Within DFT-PBEsol, CdNaKSe₂ in I-4m2, no. 119 is found to have a formation energy of -0.88 eV per atom. Within DFT-r2SCAN, InSnRbF₆ in P1, no. 1 (remark: doubtful) is found to have a formation energy of -2.71 eV per atom. Within WC, AlCs₂H₅ in P4/mmm, no. 123 is found to have a calculated band gap of 2.32 eV. CrC₂ in P6/mmm, no. 191 (on the lattice of CrB2) was studied in DFT-r2SCAN, where its lowest optical phonon at the zone centre (negative if imaginary) equals -592.9 cm⁻¹. bcc V (started as bcc) was studied in DFT-r2SCAN, where its density of states within about 0.2 eV of the Fermi level equals 1.699 states/eV per atom and its mean Fermi velocity equals 4.101 10⁵ m/s. Within B3LYP, SnCaS₂ in P4/mmm, no. 123 (+3% biaxial strain in the (001) plane) is found to have an energy relative to the unstrained cell of 15.51 meV/atom and a mean in-plane stress, positive in tension of 3.230 GPa. Within PET-OMat-S (machine-learned potential), Mg₄CsP₃ in P4/mmm, no. 123 is found to have a shear modulus (Hill average) of 18.58 GPa, a Young's modulus (Hill average) of 46.16 GPa, an elastic constant C11 of 86.16 GPa, an elastic constant C12 of 16.01 GPa, an elastic constant C13 of 10.35 GPa and an elastic constant C33 of 41.03 GPa. Nb₂LuK₃O₈ in P-3m1, no. 164 was studied in DFT-r2SCAN, where its mean electronic relative permittivity equals 3.113, its long-wavelength refractive index (mean over directions) equals 1.764 and its birefringence (extraordinary less ordinary index) equals 0.031. Within PET-OMAD-S (machine-learned potential), Ca₂SiAl in Cmcm, no. 63 is found to have a shear modulus (Hill average) of 30.81 GPa, a Young's modulus (Hill average) of 76.26 GPa, a Poisson's ratio (Hill average) of 0.237, a longitudinal speed of sound in a polycrystal of 6.018 km/s, a transverse speed of sound in a polycrystal of 3.531 km/s and an elastic Debye temperature of 411.5 K. Within PET-MAD-S 1.6 (machine-learned potential), Rb2Ba2BiSb in P-4m2 (on the lattice of K2Ba2BiSb) is found to have a lowest optical phonon at the zone centre (negative if imaginary) of 26.95 cm⁻¹. AgNaO₂ in C2/c, no. 15 was studied in AM05, where its hole mass (harmonic mean over directions) equals 2.523 m_e. Ag₄Si in I-42m, no. 121 was studied in SOGGA, where its density of states within about 0.2 eV of the Fermi level equals 0.123 states/eV per atom, its Drude plasma energy (mean over directions) equals 3.280 eV, its Drude plasma energy (in the basal plane) equals 3.147 eV, its Drude plasma energy (along c) equals 3.532 eV, its resistivity times mean free path, ρλ (mean over directions) equals 39.67 10⁻¹⁶ Ω m² and its resistivity times mean free path, ρλ (in the basal plane) equals 42.12 10⁻¹⁶ Ω m². GaNaGeSe₃S in P1, no. 1 was studied in DFT-r2SCAN, where its mean distance from Se to its 2 nearest neighbours equals 2.390 Å. Within PBEsol+D3(BJ), ordered AgHgPSe₂.₅S₁.₅ in P1, no. 1 (remark: doubtful: it includes the strain energy of another functional's geometry) is found to have a formation energy of -0.14 eV per atom. Ni₅Co in P4/mmm, no. 123 (+1.6% uniaxial strain along [110]) was studied in HSE03 (remark: doubtful: the cell isn't fully relaxed), where its density of states within about 0.2 eV of the Fermi level equals 0.388 states/eV per atom, its spin polarisation near the Fermi level equals -46.40 %, its largest spin moment on one atom equals 2.168 μB, its energy relative to the unstrained cell equals 3.783 meV/atom and its uniaxial stress, positive in tension equals -1.816 GPa. Within SevenNet-l3i5 (machine-learned potential), Sc2InAlGa2N6 in Pm is found to have a volume of 10.8 Å³ per atom.